Simulation summary

orthorhombic Tb2GeB2O8 (Pbcn) by r2SCAN meta-GGA -> one-dimensional rms displacement of Tb atoms at 0 K 0.031 Å, one-dimensional rms displacement of Ge atoms at 0 K 0.034 Å, one-dimensional rms displacement of B atoms at 0 K 0.049 Å, one-dimensional rms displacement of O atoms at 0 K 0.052 Å
tetragonal AlAuSe2 (P42/m), electrons in the conduction band by r²SCAN+SOC -> thermopower S with 1e+18 carriers/cm³ at 900 K -722 μV K⁻¹, thermopower S with 1e+19 carriers/cm³ at 900 K -524 μV K⁻¹, thermopower S with 1e+20 carriers/cm³ at 900 K -328 μV K⁻¹, thermopower S with 1e+21 carriers/cm³ at 900 K -147 μV K⁻¹
monoclinic CaZnTe2O6 (C2/c) by r²SCAN+rVV10 and r²SCAN -> strongest infrared line wavenumber 684 cm⁻¹, integrated molar absorption coefficient of the strongest IR band 1794 km/mol, infrared intensity sum 5821 km/mol, ω_LO,max 812 cm⁻¹
tetragonal silver sulfate (I-42m) by r²SCAN+SOC -> σ_a/τ (undoped, 900 K) 0.0017 ×10¹⁸ per Ω m s, conductivity-to-relaxation-time ratio (undoped, c direction, 900 K) 0.00099 ×10¹⁸ per Ω m s